- alpha-Al2O3 (R-3c, No. 167), aluminum-site bismuth, charge -1, spin 1/2, about C3 symmetry, nucleus: Al with 6 O at 1.88 to 1.99 Å, 3.2 Å from the atom with the most spin: HSE06 (remark: the isotropic part lacks core polarization) principal ²⁷Al hyperfine coupling of smallest magnitude -1.70 MHz, intermediate-magnitude principal value of the ²⁷Al hyperfine tensor -1.70 MHz, aluminum-27 A-tensor principal value with the largest magnitude 4.75 MHz